We ran PBEsol on magnesium acetylide (P4<sub>2</sub>/mnm) (+1.5% biaxial strain in (110), no Poisson relaxation) (remark: doubtful) and found that its hole mass (harmonic mean over directions) is 1.496 m_e.
When K<sub>2</sub>HgSiTe<sub>4</sub> (I-42m) is calculated with MVS (remark: doubtful), the hole mass (harmonic mean over directions) is 0.878 m_e.
When Na2ThSb2 (P-3m1) (+2.25% shear strain between [1-100] and [11-20]) is calculated with PBEsol (remark: doubtful), the hole mass (harmonic mean over directions) is 0.384 m_e.
When BaNb2O6 (Pmma) (+0.8% biaxial strain in the (010) plane) is calculated with PBEsol, the hole mass (harmonic mean over directions) is 1.993 m_e, the energy relative to the unstrained cell is 1.402 meV/atom and the mean in-plane stress, positive in tension is 2.413 GPa.